First-principles data

formula & space group & method & remark & density of states within about 0.4 eV of the Fermi level [states/eV per atom] \\
\hline
V4Mo2MnFe & Pmm2, orthorhombic & DFT (r2SCAN) & doubtful: the average over energy may be far from the value at the Fermi level itself, and can even change the other way & 0.619 \\